compound & symmetry & method & remark & E$_{mix}$ (ref. MnS$_{2}$ and MoS$_{2}$, both R$\bar{3}$m) [meV atom⁻¹] \\
\hline
MoMn$_{3}$S$_{8}$ & R$\bar{3}$m, #166 & TM & doubtful: it includes the strain energy of another functional's geometry & 76.34 \\